Simulation summary

Ba7Sr2 intermetallic [P-62m]
functional: r2SCAN
barium 5p occupation number per atom: 6.0
occupied Ba 5p band centre relative to EF: -14.68 eV

double perovskite Cs2NaYbCl6
functional: r2SCAN+rVV10
cell volume per atom: 29.5 Å^3/atom

lithium zinc hafnium oxide (Li2ZnHfO4) [I-4m2]
functional: r2SCAN shifted to the HSE06 gap
real part of the refractive index at 589 nm with the electric field perpendicular to c: 1.95
refractive index n in the crystallographic c direction at λ = 589 nm: 1.99

C9H12Cu2N8O3 [P-1]
functional: r2SCAN+rVV10
energy above the hull (EAH): 250 meV per atom
energy of cohesion: 4.65 eV/atom
mass density: 2.04 g/cm^3

C14H19BO4 [P21]
functional: r2SCAN+rVV10
mean Bader atomic volume of carbon: 9.6 Å3
mean Bader atomic volume of hydrogen: 6.8 Å3
mean Bader atomic volume of boron: 2.2 Å3
mean Bader atomic volume of oxygen: 16.2 Å3

LaMg4Pt intermetallic [Pmma]
functional: r2SCAN
mean Bader atomic volume of lanthanum: 29.4 Å3
mean Bader atomic volume of magnesium: 14.8 Å3
mean Bader atomic volume of platinum: 53.2 Å3

barium zinc germanide (BaZnGe) [P63/mmc]
functional: r2SCAN
magnitude of CQ(Ge): 14.8 MHz
highest nuclear quadrupole resonance frequency of germanium: 2.47 MHz

Y2Ni5Cu5 intermetallic [Pmmm]
functional: r2SCAN
L* (CIELAB colour): 82
a*: -2
b* value: 0.00
chroma C*: 2

zirconium platinum germanide (Zr2Pt2Ge) [P4/mbm]
functional: r2SCAN
real dielectric function ε1(633 nm): 2.7
dielectric loss factor ε″ at 633 nm wavelength: 27

ordered Hf0.5Zr0.5N [R-3m]
functional: r2SCAN
electric field gradient Vzz at Hf: 1.94 ×10²¹ V/m²
Hf-site field-gradient asymmetry parameter: 0.00
magnitude of CQ(Hf): 158 MHz
highest nuclear quadrupole resonance frequency of hafnium: 33.9 MHz
electric field gradient Vzz at Zr: -1.04 ×10²¹ V/m²
Zr-site field-gradient asymmetry parameter: 0.00

lanthanum nickel gold silicide (La2Ni3AuSi4) [P-4m2]
functional: r2SCAN
mean imaginary part of the interband dielectric function from 800 to 2500 nm: 26

NbCoAl intermetallic [P-62m]
functional: r2SCAN
real dielectric function ε1(633 nm): 7.4
dielectric loss factor ε″ at 633 nm wavelength: 31

Ca8Cu3In4N5 [Immm]
functional: r2SCAN
mean Bader atomic volume of calcium: 14.0 Å3
mean Bader atomic volume of copper: 18.2 Å3
mean Bader atomic volume of indium: 34.4 Å3
mean Bader atomic volume of nitrogen: 17.2 Å3

niobium aluminum boride (Nb4AlB) [P4/mcc]
functional: r2SCAN
spectral reflectance R(λ) at 450 nm: 56 %
spectral reflectance R(λ) at 550 nm: 59 %
spectral reflectance R(λ) at 633 nm: 59 %
spectral reflectance R(λ) at 650 nm: 60 %

HfTi4Ru5 [P4/mmm]
functional: r2SCAN
spectral reflectance R(λ) at 450 nm: 62 %
spectral reflectance R(λ) at 550 nm: 58 %
spectral reflectance R(λ) at 633 nm: 58 %
spectral reflectance R(λ) at 650 nm: 58 %

Cr2CAs [R-3m]
functional: r2SCAN
L* (CIELAB colour): 80
a*: 0.00
b* value: 5
chroma C*: 5

magnesium silver antimonide (MgAg2Sb) [I4/mmm]
functional: r2SCAN
unscreened Drude plasma frequency ħω_p: 5.74 eV
smallest principal Drude plasma energy ħω_p: 4.99 eV
lowest-energy plasmon: 11.98 eV
−ε′/ε″ (633 nm): 0.45
absorptance averaged over the solar spectrum in the opaque limit: 39 %
light transmittance τv of a 10 nm layer: 31 %

LaMg2Ag2In2 [R-3m]
functional: r2SCAN
L* (CIELAB colour): 77
a*: -2
b* value: 2
chroma C*: 2

Ba6Bi2PSe [P21/c]
functional: r2SCAN+rVV10
theoretical electronic band gap: 0.00 eV

Hf3RhAu2Al3 intermetallic [P-62m]
functional: r2SCAN
single-crystal elastic constant C11: 242 GPa
single-crystal elastic constant C12: 105 GPa
single-crystal elastic constant C13: 127 GPa
single-crystal elastic constant C33: 233 GPa
single-crystal elastic constant C44: 102 GPa

USnSe3 [P21/m]
functional: HSE06
theoretical electronic band gap: 1.05 eV

barium gallium tantalum oxide (Ba2GaTaO6) [R-3m]
functional: r2SCAN shifted to the HSE06 gap
static index of refraction (electronic only): 2.02
ion-clamped dielectric constant: 4.07
refractive index n (λ = 589 nm): 2.05
long-wavelength birefringence: 0.024
birefringence value (Δn) at λ = 589 nm: 0.026
reciprocal dispersive power: 39

yttrium ruthenium iridium silicide (Y2RuIr3Si4) [P-4m2]
functional: r2SCAN
real dielectric function ε1(633 nm): 1.2
dielectric loss factor ε″ at 633 nm wavelength: 16

SrCaCu2H6 [C2/c]
functional: r2SCAN
energy separation between the two highest valence bands: 0.16 eV